Calculated properties

crystal & case & functional & maximum Hirshfeld spin on an individual carbonyl ligand & py Hirshfeld spin population \\
\hline
gaseous Mo(CO)5(py)⁺ & doublet, cation of: pentacarbonyl(pyridine)molybdenum & ωB97X-D3(BJ) & 0.11 & 0.05 \\